Simulation summary

gaseous Mo(NtBu)2(NMe2)2, name: bis(tert-butylimido)bis(dimethylamido)molybdenum by binary-encounter-Bethe (BEB) theory on G0W0 levels//ωB97X-D3(BJ) (remark: not checked against measurements) => total EI cross section (8 eV) 0.164 Å², total EI cross section (10 eV) 1.40 Å², total EI cross section (12 eV) 3.31 Å², total EI cross section (15 eV) 8.66 Å², total EI cross section (20 eV) 20.5 Å², total EI cross section (30 eV) 37.0 Å²
gaseous Mn(MeCp)(CO), name: carbonyl(methylcyclopentadienyl)manganese by binary-encounter-Bethe (BEB) theory on G0W0 levels//ωB97X-D3(BJ) (remark: not checked against measurements) => total EI cross section (8 eV) 0.197 Å², total EI cross section (10 eV) 0.907 Å², total EI cross section (12 eV) 1.87 Å², total EI cross section (15 eV) 3.83 Å², total EI cross section (20 eV) 8.29 Å², total EI cross section (30 eV) 14.9 Å²
gaseous Mg(iPr)2, name: diisopropylmagnesium by binary-encounter-Bethe (BEB) theory on Hartree-Fock orbitals with an ωB97M-V threshold (remark: not checked against measurements) => total EI cross section (8 eV) 0.107 Å², total EI cross section (10 eV) 0.731 Å², total EI cross section (12 eV) 1.57 Å², total EI cross section (15 eV) 3.64 Å², total EI cross section (20 eV) 8.25 Å², total EI cross section (30 eV) 14.6 Å²
gaseous Ni(CO)2(NMe3), name: dicarbonyl(trimethylamine)nickel by binary-encounter-Bethe (BEB) theory on G0W0 levels//ωB97X-D3(BJ) (remark: not checked against measurements) => total EI cross section (8 eV) 0.253 Å², total EI cross section (10 eV) 0.955 Å², total EI cross section (12 eV) 1.67 Å², total EI cross section (15 eV) 2.97 Å², total EI cross section (20 eV) 7.13 Å², total EI cross section (30 eV) 13.8 Å²
gaseous Ti(NH2)3, name: triamidotitanium by binary-encounter-Bethe (BEB) theory on Hartree-Fock orbitals with an ωB97M-V threshold (remark: not checked against measurements) => total EI cross section (8 eV) 0.106 Å², total EI cross section (10 eV) 0.266 Å², total EI cross section (12 eV) 0.934 Å², total EI cross section (15 eV) 2.18 Å², total EI cross section (20 eV) 4.61 Å², total EI cross section (30 eV) 8.01 Å²
gaseous TiCp(NH2)2, name: diamido(cyclopentadienyl)titanium by binary-encounter-Bethe (BEB) theory on Hartree-Fock orbitals with an ωB97M-V threshold (remark: not checked against measurements) => total EI cross section (8 eV) 0.121 Å², total EI cross section (10 eV) 0.537 Å², total EI cross section (12 eV) 1.78 Å², total EI cross section (15 eV) 3.68 Å², total EI cross section (20 eV) 7.69 Å², total EI cross section (30 eV) 13.6 Å²
gaseous Hf(NiPr2)(OMe)3, name: (diisopropylamido)trimethoxohafnium by binary-encounter-Bethe (BEB) theory on Hartree-Fock orbitals with an ωB97M-V threshold (remark: not checked against measurements) => total EI cross section (8 eV) 0.124 Å², total EI cross section (10 eV) 0.566 Å², total EI cross section (12 eV) 1.09 Å², total EI cross section (15 eV) 3.72 Å², total EI cross section (20 eV) 10.7 Å², total EI cross section (30 eV) 21.8 Å²
gaseous Sn(NMe2)4, name: tetrakis(dimethylamido)tin (TDMASn) by binary-encounter-Bethe (BEB) theory on G0W0 levels//ωB97X-D3(BJ) (remark: not checked against measurements) => total EI cross section (8 eV) 0.0191 Å², total EI cross section (10 eV) 1.16 Å², total EI cross section (12 eV) 2.70 Å², total EI cross section (15 eV) 6.29 Å², total EI cross section (20 eV) 14.9 Å², total EI cross section (30 eV) 27.3 Å²
gaseous Hf(NMe2)3(OMe), name: tris(dimethylamido)(methoxo)hafnium by binary-encounter-Bethe (BEB) theory on Hartree-Fock orbitals with an ωB97M-V threshold (remark: not checked against measurements) => total EI cross section (8 eV) 0.0953 Å², total EI cross section (10 eV) 1.09 Å², total EI cross section (12 eV) 2.23 Å², total EI cross section (15 eV) 4.89 Å²
gaseous Ti(NMe2)3(SMe), name: tris(dimethylamido)(methanethiolato)titanium by binary-encounter-Bethe (BEB) theory on G0W0 levels//ωB97X-D3(BJ) (remark: not checked against measurements) => total EI cross section (8 eV) 0.0253 Å², total EI cross section (10 eV) 1.45 Å², total EI cross section (12 eV) 3.46 Å², total EI cross section (15 eV) 7.43 Å², total EI cross section (20 eV) 15.9 Å², total EI cross section (30 eV) 27.7 Å²
gaseous RhCp(thf), name: (cyclopentadienyl)(tetrahydrofuran)rhodium by binary-encounter-Bethe (BEB) theory on G0W0 levels//ωB97X-D3(BJ) (remark: not checked against measurements) => total EI cross section (8 eV) 0.957 Å², total EI cross section (10 eV) 2.79 Å², total EI cross section (12 eV) 4.72 Å², total EI cross section (15 eV) 8.65 Å², total EI cross section (20 eV) 15.5 Å², total EI cross section (30 eV) 25.4 Å²
gaseous Ge(dmae)2, name: bis(2-dimethylaminoethoxo)germanium by binary-encounter-Bethe (BEB) theory on Hartree-Fock orbitals with an ωB97M-V threshold (remark: not checked against measurements) => total EI cross section (8 eV) 0.209 Å², total EI cross section (10 eV) 0.790 Å², total EI cross section (12 eV) 1.73 Å², total EI cross section (15 eV) 4.12 Å², total EI cross section (20 eV) 10.4 Å², total EI cross section (30 eV) 20.4 Å²
gaseous Ni(CO)3(NMe3), name: tricarbonyl(trimethylamine)nickel by binary-encounter-Bethe (BEB) theory on G0W0 levels//ωB97X-D3(BJ) (remark: not checked against measurements) => total EI cross section (8 eV) 0.119 Å², total EI cross section (10 eV) 0.723 Å², total EI cross section (12 eV) 1.42 Å², total EI cross section (15 eV) 2.69 Å², total EI cross section (20 eV) 7.20 Å², total EI cross section (30 eV) 14.8 Å²
gaseous Hf(MeCp)(NMe2), name: (dimethylamido)(methylcyclopentadienyl)hafnium by binary-encounter-Bethe (BEB) theory on G0W0 levels//ωB97X-D3(BJ) (remark: not checked against measurements; a ground state's spin is unsure; spin-contaminated) => total EI cross section (8 eV) 1.34 Å², total EI cross section (10 eV) 3.14 Å², total EI cross section (12 eV) 5.12 Å², total EI cross section (15 eV) 8.51 Å², total EI cross section (20 eV) 15.0 Å², total EI cross section (30 eV) 23.6 Å²
gaseous Ru(CO)2(PF3), name: dicarbonyl(trifluorophosphine)ruthenium by binary-encounter-Bethe (BEB) theory on G0W0 levels//ωB97X-D3(BJ) (remark: not checked against measurements) => total EI cross section (8 eV) 0.0205 Å², total EI cross section (10 eV) 0.634 Å², total EI cross section (12 eV) 1.58 Å², total EI cross section (15 eV) 2.91 Å², total EI cross section (20 eV) 5.95 Å², total EI cross section (30 eV) 11.4 Å²
gaseous Ru(MeCp), name: (methylcyclopentadienyl)ruthenium by binary-encounter-Bethe (BEB) theory on G0W0 levels//ωB97X-D3(BJ) (remark: not checked against measurements) => total EI cross section (8 eV) 1.11 Å², total EI cross section (10 eV) 2.81 Å², total EI cross section (12 eV) 4.65 Å², total EI cross section (15 eV) 7.74 Å², total EI cross section (20 eV) 12.8 Å², total EI cross section (30 eV) 19.4 Å²